Formula; experimental value; Functional; Formation energy [eV atom⁻¹]
full-Heusler SnHfRu2; -; RPBE; -0.57
aragonite calcium carbonate; formation enthalpy -1207.8 kJ/mol (aragonite, 298.15 K); r2SCANh; -2.45